| Compound | Symmetry | Case | Method | Result |
|---|---|---|---|---|
| Ba$_{3}$Sr$_{4}$O$_{7}$ | Immm | -2.4% uniaxial deformation along [001] | SevenNet-0 (machine-learned potential) | E(ε) − E(0) 3.421 meV atom⁻¹; σ (uniaxial, tension positive) -2.346 GPa |
| SrCu$_{2}$Cd | R-3m | - | DFT (r2SCAN) | ρ$_{ab}$ (phonon-limited, 300 K) 8.307 μΩ·cm; ρ$_{c}$ (phonon-limited, 300 K) 30.18 μΩ·cm; electron-phonon interaction constant lambda 0.359; electron MFP at room temperature 11.69 nm |